DFT results

When ScHO2 in Cmc2_1, No. 36 (at 4 GPa) is calculated with r2SCAN+D3(BJ) (remark: doubtful), the mean electron effective mass is 1.67 electron masses.
We ran LDA (VWN) on WReSSe3 in P3m1, No. 156 and found that its calculated band gap is 0.0 eV.